According to r2SCAN meta-GGA, C14 Laves phase ZrRe₂ has a net magnetic moment μ of 0.00 μB/atom.